DFT results

Compound, Symmetry, Case, Functional, Remark, Formation enthalpy [eV]
Ir2PdPtSi4, "Pm, No. 6", "neutral vacant platinum site, vs. pure elements, 32 atoms/cell", PET-MAD-S 1.6 (machine-learned potential), -, 2.39
Pb5S4Se2Sn, "P-1, No. 2", "neutral vacant sulfur site (next to 4 Pb and 2 Sn), vs. pure elements, 24 atoms/cell", PET-OMAD-S (machine-learned potential), -, 2.15
BeS4Zn3, "R3m, No. 160", "neutral zinc-on-beryllium antisite, vs. pure elements, 32 atoms/cell", DFT (PBEsol), -, 0.28
CN2Ti3, "C2/m, No. 12", "neutral vacant titanium site (site 1 of 4), vs. pure elements, 36 atoms/cell", r2SCAN meta-GGA, -, 4.14
AsHgK, "P6_3/mmc, No. 194", "neutral vacant arsenic site, vs. pure elements, 24 atoms/cell", PET-OMat-S+D3(BJ) (machine-learned potential), -, 1.06
HfSTe, "P-6m2, No. 187", "neutral vacant tellurium site, vs. pure elements, 24 atoms/cell", MACE-MPA-0 (machine-learned potential), doubtful: it includes the strain energy of another functional's geometry, 2.07
C2HfSi, "P6_3mc, No. 186", "neutral vacant hafnium site, vs. pure elements, 32 atoms/cell", DFT (PBEsol), -, 7.67
Ga2Al4PAs5, P3m1, "neutral As-on-Ga antisite (site 1 of 2), 36-atom cell, from the pure elements", DFT (PBEsol), -, 2.01
Ga6P5As, P3m1, "neutral As-on-P antisite (site 2 of 5), 36-atom cell, from the pure elements", DFT (PBE), doubtful: it includes the strain energy of another functional's geometry, 0.31
Ge3N8Sn3, "R3, No. 146", "neutral germanium self-interstitial, vs. pure elements, 28 atoms/cell", r2SCAN meta-GGA, doubtful: it includes the strain energy of another functional's geometry, 3.50
MoNiP2, "P6_3/mmc, No. 194", "neutral nickel self-interstitial, vs. pure elements, 32 atoms/cell", r2SCAN meta-GGA, doubtful: it includes the strain energy of another functional's geometry, 1.25
cubic zinc(II) selenide, -, "neutral vacant zinc site, 32-atom simulation cell, Zn-rich chemical potentials", PET-OMat-S+D3(BJ) (machine-learned potential), -, 3.14
C2PbSi, "R3m, No. 160", "neutral silicon-on-lead antisite, -1% biaxial strain in the (0001) plane of the ordered structure, 28-atom supercell, referenced to the pure elements", DFT (PBE), doubtful, -4.08
O5SbTa, "Pm, No. 6", "neutral vacant oxygen site (next to 2 Sb and 1 Ta), vs. pure elements, 28 atoms/cell", DFT-LDA, -, 4.02
InN8Sc6Y, "Cmmm, No. 65", "neutral vacant nitrogen site (next to 1 In and 5 Sc), vs. pure elements, 32 atoms/cell", PET-MAD-S 1.6 (machine-learned potential), -, 3.57
AsBr2KSn2, "P-6m2, No. 187", "neutral vacant bromine site, vs. pure elements, 24 atoms/cell", DFT (PBE), doubtful, 2.31